[LC-ωPBE-D3(BJ)/SMD//B3LYP-D4] attack of two HF molecules in water that cleaves the Si–N bond of Si(CH3)2(NH2)-NHSiH3 (a molecular model of SiCN), associative reaction path, 1 M etchant as a preformed complex, 3 added explicit waters (remark: this method missed its lab check; the change with temperature is unreliable; ωB97M-V's Si-N barriers are far below those from measured etch rates): log10 of the Eyring rate per bond in s⁻¹ (80 °C, 1 mol/L of preassociated etchant) = 7.5
[r2SCAN-D4/SMD//B3LYP-D4] aqueous cleavage of the Si-O bond of SiF-O at a bridgehead of the cage Si(OSiH2O)3SiH (a cluster model of SiO2) by HF2⁻, extra explicit waters: 3, etchant: 1 M, mechanism: associative (remark: this method missed its lab check; the change with temperature is unreliable): log10 of the Eyring rate per bond in s⁻¹ (80 °C, 1 mol/L of etchant) = 4.9
[PBE0-D3(BJ)/SMD//B3LYP-D4] hydrolysis of the Ga–As bond in the GaAs cluster model GaCl2(H2O)-AsH2 by H2O in aqueous solution, hydrolysis in pure water, 3 additional explicit water molecules (remark: this method missed its lab check; the metal has fewer neighbors than in many solids, so may react far more easily than its film; the metal may hold too few waters; ωB97M-V's barriers on metals are below measured ones): log10 of the Eyring rate per bond in s⁻¹ (25 °C, in pure water) = 2.6
[ωB97M-V/C-PCM//B3LYP-D4] OH⁻-mediated Si–O bond scission in aqueous SiF3-OTi(OH)3 (a molecular model of titanium silicate), extra explicit waters: 3, etchant: 1 M, mechanism: associative (remark: this method missed its lab check; the change with temperature is unreliable; the metal has fewer neighbors than in many solids, so may react far more easily than its film; the metal may hold too few waters; forms with a further bridge, which can be much lower, were left out): log10 of the Eyring rate per bond in s⁻¹ (80 °C, 1 mol/L of etchant) = 4.6